Computed values

the surface reaction BHCl2_ads → BHCl_ads + Cl_ads on single-crystal Ni(111) was studied in RPBE//rev-vdW-DF2, where its activation barrier from the adsorbed reactant equals 0.15 eV and its energy of the transition state relative to the gas-phase reactant equals -0.30 eV.
Within RPBE//rev-vdW-DF2, the reaction cyclo[CH2CH2CH2CH2CHCH]* → cyclo[CH2CH2CH2CHCHCH]* + H* on Mo(111) is found to have an activation barrier from the adsorbed reactant of 0.22 eV and an energy of the transition state relative to the gas-phase reactant of 0.12 eV.
the reaction Al(CH3CH(CH2)CH3)3* → Al(CH3CH(CH2)CH3)2* + CH3CH(CH2)CH3* on Al-terminated Al3Ta(110) was studied in RPBE//rev-vdW-DF2 (remark: the reactant is unbound in this method, so this means little), where its activation barrier from the adsorbed reactant equals 0.04 eV.
the bond-breaking step that turns adsorbed CHCCHC into adsorbed CCHCC plus hydrogen adatom on Al/Ir-terminated IrAl(110) was studied in RPBE//rev-vdW-DF2 (remark: a much lower path may exist), where its activation barrier from the adsorbed reactant equals 1.17 eV.
Within r²SCAN+rVV10//rev-vdW-DF2, the reaction RuO(dmpd)* → Ru(dmpd)* + O* on Ru(0001) (dmpd: 2,4-dimethylpentadienyl) (remark: the same calculation in rev-vdW-DF2 missed its lab check; the barrier may be far too high, as the path may not begin at the reactant's lowest pose) is found to have an activation barrier from the adsorbed reactant of 0.43 eV.
Within rev-vdW-DF2, the elementary step CHCHCCHCHCHC* + * → CCHCHCHC* + C2H2* on Rh(111) (remark: this method missed its lab check) is found to have an activation barrier from the adsorbed reactant of 1.11 eV.
the reaction CH3NHCH* → CH3NHC* + H* on Si-terminated CoSi2(111) was studied in r²SCAN+rVV10//rev-vdW-DF2 (remark: the same calculation in rev-vdW-DF2 missed its lab check), where its activation barrier from the adsorbed reactant equals 0.85 eV.
Within RPBE//rev-vdW-DF2, the reaction AlH(acac)* → Al(acac)* + H* on Al/Sc-terminated Al3Sc(111) (acac: acetylacetonate) is found to have an activation barrier from the adsorbed reactant of 0.34 eV.
Within r²SCAN+rVV10//rev-vdW-DF2, the reaction SiF2* → SiF* + F* on Si-terminated NbSi2(10-12) (remark: the same calculation in rev-vdW-DF2 missed its lab check) is found to have an activation barrier from the adsorbed reactant of 0.50 eV and an energy of the transition state relative to the gas-phase reactant of -1.64 eV.
the reaction CHCO* → CH* + CO* on Ir(211) was studied in RPBE//rev-vdW-DF2, where its activation barrier from the adsorbed reactant equals 0.08 eV.
the reaction cyclo[CH2CHCHCHCHCH]* → C6H6* + H* on W(110) was studied in r²SCAN+rVV10//rev-vdW-DF2 (remark: the same calculation in rev-vdW-DF2 missed its lab check), where its activation barrier from the adsorbed reactant equals 0.09 eV.
Within RPBE//rev-vdW-DF2, CHOH(ads) → HCO(ads) + H(ads) on Al-terminated RuAl(100) is found to have an activation barrier from the adsorbed reactant of 0.65 eV.
Within optB88-vdW//rev-vdW-DF2, the reaction Ti(N(CH3)2)N* → TiN* + N(CH3)2* on N/Ti-terminated TiN(100) (remark: the same calculation in rev-vdW-DF2 missed its lab check) is found to have an activation barrier from the adsorbed reactant of 1.84 eV.
Within r²SCAN+rVV10//rev-vdW-DF2, the decomposition of Si2H6* to SiH3SiH2* + H* over silicon-terminated tetragonal MoSi2(112) with preadsorbed oxygen (12.1 atoms/nm²) (slab cell with a surface area of 1.24 nm²) (remark: the same calculation in rev-vdW-DF2 missed its lab check on clean surfaces' barriers; the surface itself rearranges; the layer has a lower arrangement that the search missed; may include a further rebuilding of the surface) is found to have an activation barrier from the adsorbed reactant of 1.10 eV and a reverse activation barrier from the separately adsorbed products of 1.50 eV.
Within r²SCAN+rVV10//rev-vdW-DF2, the bond-breaking step that turns adsorbed CH3CH(CH3)CH3 into adsorbed CH3CH(CH2)CH3 plus hydrogen adatom on Al/Co-terminated CoAl(110) (remark: the same calculation in rev-vdW-DF2 missed its lab check; the slab's lower magnetic state isn't used) is found to have an activation barrier from the adsorbed reactant of 0.66 eV and an energy of the transition state relative to the gas-phase reactant of 0.12 eV.
Within rev-vdW-DF2, the decomposition of adsorbed cyclo[CCHCHCHCH] to adsorbed cyclo[CCCHCHCH] and adsorbed H on Si-terminated PtSi(011) (cell axes b < a < c) (remark: this method missed its lab check) is found to have an activation barrier from the adsorbed reactant of 1.33 eV.
Within optB88-vdW//rev-vdW-DF2, the reaction Ni(CH2CHCH2)(Cp)* → Ni(CH2CHCH2)* + (Cp)* on Al/Ni-terminated NiAl(110) precovered with 2.1 CH2CHCH2 per nm² (slab cell with a surface area of 0.94 nm²) (remark: the same calculation in rev-vdW-DF2 missed its lab check on clean surfaces' barriers; a lower path may have been missed; DFT didn't follow the whole path) is found to have an activation barrier from the adsorbed reactant of 1.08 eV and an energy of the transition state relative to the gas-phase reactant of 0.19 eV.
the reaction Al(C2H5)2(Cp)* → Al(C2H5)(Cp)* + C2H5* on Al-terminated θ-CuAl2(001) was studied in RPBE//rev-vdW-DF2 (remark: the reactant is unbound in this method, so this means little), where its activation barrier from the adsorbed reactant equals 0.12 eV.
Within r²SCAN+rVV10//rev-vdW-DF2, the reaction Ti(C2H5)Br3* → Ti(C2H4)Br3* + H* on Al-terminated γ-TiAl(110) (remark: the same calculation in rev-vdW-DF2 missed its lab check; the slab's lower magnetic state isn't used; further bonds break past the saddle) is found to have an activation barrier from the adsorbed reactant of 0.97 eV.
the surface reaction CH3CO_ads → CH3C_ads + O_ads on single-crystal Cu(111) was studied in RPBE//rev-vdW-DF2, where its activation barrier from the adsorbed reactant equals 1.95 eV.
Within r²SCAN+rVV10//rev-vdW-DF2, the reaction cyclo[CCCHCHCHCH]* → CHCHCHCHCC* on Si-terminated tetragonal WSi2(112) (remark: the same calculation in rev-vdW-DF2 missed its lab check; the surface itself rearranges) is found to have an activation barrier from the adsorbed reactant of 1.66 eV.
Within RPBE//rev-vdW-DF2, SiCl2I(ads) → SiCl2(ads) + I(ads) on Si-terminated NiSi2(111) is found to have an activation barrier from the adsorbed reactant of 0.84 eV.